Simulation summary

Task: estimate the r2SCAN+U result for the (110) surface of RbNa7Co2O6 (C2/m) (ending in half a plane of Rb over Na).
Answer: atom-projected moment m of the Co atoms closest to the surface 2.37 μB

Task: estimate the r2SCAN result for the (011) surface of Sr2Ti2O5 (Imma) (ending in half a plane of Ti over O, Sr, TiO2, O, Sr and TiO2).
Answer: workfunction 2.5 eV

Q: What does r2SCAN give for a dilute O solute on C's site in Ti3AlC4 (Pm-3m)?
A: The dissolution enthalpy under solute-saturated conditions is -1.23 eV and the ΔV on adding the solute is -1.9 Å³ per solute atom.

Q: What does HSE06 give for a vanadium substitutional on beryllium in bromellite (beryllium oxide)?
A: The zero-phonon transition energy for hole capture by the q = 0 defect is 5.17 eV, the reorganisation energy λ for hole capture by a centre of charge 0 is 1.26 eV, the average phonon energy ⟨ħω⟩ for hole trapping at a defect of charge 0 is 102 meV, the lower bound on the HR factor for hole capture at charge 0 is 12.4, the classical energy barrier for hole capture by multiphonon emission at charge 0 is 3.02 eV and the peak emission energy E_em for hole capture at charge 0 (if radiative) is 3.91 eV.

Q: What does r2SCAN give for the (010) surface plane of Sc4Te3Se (Cmmm) (Sc termination above 2 Te)?
A: The workfunction is 3.3 eV.

Q: What does r2SCAN with HSE06 band edges give for the Nb_Hf defect in K2HfH6 (P-62m) (equilibrated with the crystal's decomposition phases)?
A: The E_form at the VBM (q = +1) is -1.99 eV, the E_form at the VBM (q = 0) is 1.80 eV and the E_form at the VBM (q = -1) is 5.95 eV.

Q: What does r2SCAN give for the (011) surface of SrRhPt (Imma) (ending in half a plane of Pt over Sr)?
A: The workfunction is 2.5 eV.

Task: estimate the HSE06 result for the magnesium–vacancy pair moving on the titanium sublattice in rutile titanium dioxide (q = -6) (remark: 1 of the search's elastic bands or relaxations gave no result, which could hide a lower path; The guest and the vacancy have formal charges of one sign, so they may repel, and be kept together only by the definition).
Answer: 3D migration barrier 1.57 eV and highest solute-jump saddle-point energy E_sp 1.57 eV